Crystal; Space group; System; Method; Result
AcAt₃(0001) surface; P6₃/m, no. 176; 12.3 Å slab; hybrid DFT (HSE06); E_vac − E_CBM 2.97 eV
delafossite AgAlO2; R-3m; Ga substituting for Al, 1 in 7; DFT (r2SCAN); substitution energy E_sub 3.11 eV